Calculated properties

According to HSE06+D3(BJ), Bi substituting for Sn (next to 3 S and 3 Se) in ZrSn2S2Se4 (space group P3m1) (1 in 8) (remark: doubtful) has a calculated largest Eg near the Fermi energy of 0.463 eV, a net magnetic moment of the simulation cell (spin only) of 0.500 μB and a maximum atom-resolved spin moment of 0.053 μB.

According to r2SCAN+D3(BJ), Al substituting for Ti in Sn3TiS2Se6 (space group P3m1) (1 in 4) has an energy of substitution of 1.94 eV.

According to PBEsol, Re substituting for Mo in fergusonite MoCaO4 (1 in 4) has a net magnetic moment of the simulation cell (spin only) of 1 μB and a maximum atom-resolved spin moment of 0.378 μB.

At the HSE06 level, AlIr7 (space group Fm-3m) shows a density of electronic states g(E) within roughly 0.4 eV on either side of the Fermi level of 0.536 states/eV per atom.